Computed values

single Ga atom on S-deficient freestanding monolayer 1T-TiS₂, with a closest pair of S atoms removed from the top and bottom surfaces by HSE06+rVV10 on r²SCAN+rVV10 geometries (remark: not checked against measurements; the empty opening is metastable; assumes that the spin changes freely) → activation energy for penetration of the sheet from the site where it lands 1.59 eV